First-principles data

| compound | system | theory | remark | binding energy of the reactant to the surface (negative if bound) [eV] |
|---|---|---|---|---|
| hydroxylated α-cristobalite SiO₂(101) (single silanols, 4.9 OH/nm²) | reaction O-SiH2I* + OH → O-SiHI* + H2O (hydrogen abstraction by a radical; following O-H* + SiH2I2 → O-SiH2I* + HI; the grafted Si is bonded to one O of the surface), simulation cell of area 1.63 nm² | HSE06-D3(BJ)//r2SCAN+rVV10 with a ωB97M-V cluster correction | not checked against measurements; no other adsorption site was searched | -0.33 |